First-principles data

## Zr2WC (P63/mmc)
PET-OMat-S (machine-learned potential) results
remark: without LO-TO splitting
highest phonon wavenumber at q = 0 (without LO–TO splitting): 580 cm⁻¹

## CoNi3GeSi3 (Pm, No. 6)
SevenNet-l3i5 (machine-learned potential) results
remark: without LO-TO splitting
highest phonon wavenumber at q = 0 (without LO–TO splitting): 374 cm⁻¹